DFT results

Q: What does MS1 give for a neutral H interstitial (H_{i}) in rhombohedral Ag4 Al3 (No. 146) (28-atom host supercell)?
A: The near-Fermi-level density of states (DOS, window half-width ≈ 0.4 eV) is 0.287 states/eV per atom.

Task: estimate the LDA result for a substitutional Y impurity at the Tb site (Y_{Tb}) in cubic terbium dialuminide (TbAl2) (No. 227) (25% Y doping).
Answer: near-Fermi-level density of states (DOS, window half-width ≈ 0.4 eV) 2.431 states/eV per atom, near-E_F spin polarization -79.30 %, net spin magnetization integrated over the cell 18.25 μ_B and largest atomic spin magnetic moment 5.931 μ_B

Q: What does LDA give for Te substituting for B in AlB2-type VB2 (P6/mmm) (3.12% Te)?
A: The near-Fermi-level density of states (DOS, window half-width ≈ 0.4 eV) is 0.495 states/eV per atom.

Task: estimate the PBEsol result for the neutral Pt vacancy (Vac_{Pt}) (site 1 of 5) in tetragonal Mo1 Pt14 V1 (No. 123) (32-atom host supercell).
Answer: near-Fermi-level density of states (DOS, window half-width ≈ 0.4 eV) 1.048 states/eV per atom and largest atomic spin magnetic moment 0.000 μ_B

Task: estimate the r2SCAN+SOC result for a substitutional Ag impurity at the Pd site (Ag_{Pd}) (site 2 of 2) in orthorhombic Ba1 Ge1 Pd3 (No. 74) (substituted fraction x = 1/18).
Answer: near-Fermi-level density of states (DOS, window half-width ≈ 0.4 eV) 0.404 states/eV per atom

Q: What does r2SCAN give for a neutral Pt antisite on the Ta site (Pt_{Ta}) in tetragonal Pt1 Ru1 Ta2 (No. 139) (32-atom host supercell)?
A: The near-Fermi-level density of states (DOS, window half-width ≈ 0.4 eV) is 0.634 states/eV per atom.

Task: estimate the HSE06 result for the neutral Mo vacancy (V_{Mo}) in monoclinic Mo1 N4 Ta2 W1 (No. 10) (32-atom host supercell).
Answer: near-Fermi-level density of states (DOS, window half-width ≈ 0.4 eV) 0.260 states/eV per atom

Task: estimate the PBEsol result for Sb substituting for Si in Nb5Si3 (P63/mcm) (1 in 12).
Answer: near-Fermi-level density of states (DOS, window half-width ≈ 0.4 eV) 0.641 states/eV per atom